r²SCAN+rVV10 gives a surface Cu atom (bonded to 7 Cu, and to Si of the adsorbate; level with the adsorbate-free surface's top heavy atom) beside the adsorbed product of the step SiH4 → SiH3* + H* on bare Cu(110) (coverage 0.93 per nm²) (remark: the product may have lower forms) a shortest bond length Cu-Cu of 2.45 Å, a longest bond length Cu-Cu of 2.55 Å and a bond length Cu-Si (to the adsorbate) of 2.67 Å.